Simulation summary

* cubic Ru-Al compound RuAl [Pm-3m, #221], vacancy-mediated migration of Co, on the Ru sublattice, in a pair with one Ru vacancy: optB86b-vdW on r2SCAN geometries (remark: the same calculation in r2SCAN missed its lab check; an upper bound) activation energy of diffusion at a fixed vacancy concentration 2.16 eV
* tetragonal titanium nitride Ti2N [P4_2/mnm, #136], vacancy-mediated migration of Co, on the Ti sublattice, in a pair with one Ti vacancy: optB86b-vdW on r2SCAN geometries (remark: the same calculation in r2SCAN missed its lab check) activation energy of diffusion at a fixed vacancy concentration 1.72 eV
* MoSi2 [I4/mmm], Au migration by the vacancy mechanism, on Mo's site, paired with a vacancy of Mo: RPBE on r2SCAN geometries (remark: the same calculation in r2SCAN missed its lab check; may not be converged with the cell's size; an upper bound) activation energy of diffusion at a fixed vacancy concentration 5.44 eV
* cubic Ni-Al compound NiAl [Pm-3m, #221], vacancy-mediated migration of Zr, on the Al sublattice, in a pair with one Al vacancy: RPBE on r2SCAN geometries (remark: the same calculation in r2SCAN missed its lab check; an upper bound) activation energy of diffusion at a fixed vacancy concentration 1.43 eV